Within DD-RSH-CAM, a neutral vacancy on the As sublattice (site 4 of 5) in Al7InPAs7 (Cm, No. 8) (32-atom supercell) is found to have a computed largest spacing between adjacent energy levels near the Fermi level of 0.368 eV and a computed HOMO-LUMO gap of 0.000 eV. The (100) surface of Cs2PtH4 (P42/mnm) (9.1 Å film) was studied in r²SCAN, where its CBM depth below vacuum equals 1.1 eV. Within r²SCAN, a neutral vacancy on the Pd sublattice (site 2 of 5) in BiPd14Zr (P4/mmm, No. 123) (32-atom supercell) is found to have a mean density of states in a window of roughly ±0.4 eV centred on E_F of 0.924 states/eV per atom. Within PBEsol, Zr3Ti3Ge2P (P-62m) is found to have a computed band gap E_g of 0.0 eV.